The recoil ejection of O from the surface of chlorinated m-HfO2(-111) with 2.3 terminal Cl and 6.9 bridging Cl per nm² (velocity given to the O atom at 50° from the outward normal, random unshadowed azimuth, O-Hf bonds to the surface: 3, 2.20 Å beneath the highest atom, 1.31 nm² cell, T = 0 K) was studied in DFT (r2SCAN), where its average O-Hf bond length to the surface before the kick equals 2.03 Å, its pre-recoil Bader charge QB of the O that receives the kick equals -1.25 e and its pre-recoil average Bader net charge of the hafnium atoms bonded to it equals 2.57 e.